{"compound": "amorphous Si2N2O whose surface holds 1.7 NH2, 3.4 OH and 3.4 NH per square nanometre", "system": "recoil ejection of Si(NH2) from the surface, kick along the outward surface normal applied to Si(NH2) as a unit, 2 Si-O and 1 Si-N surface bonds, Si 2.33 Å beneath the topmost atom, 1.18 nm² supercell, T = 0 K", "method": "r2SCAN+rVV10 on r2SCAN geometries", "remark": "not checked against measurements; a learned potential made the glass", "frozen-fragment dissociation energy for loss of neutral Si(NH2) [eV]": 14.61}
{"compound": "β-Si3N4(10-10), initially bare, with 2 N replaced by 3 O at 3.0 per nm²", "system": "recoil ejection of Si from the surface, outward kick perpendicular to the surface on the Si atom (1 Si-N plus 3 Si-O surface bonds, 1.04 Å below the top atom), 1.32 nm² supercell at 0 K", "method": "PBEsol on r2SCAN geometries", "remark": "not checked against measurements", "energy required to fully detach neutral Si without re-optimisation of any atomic positions [eV]": 18.44}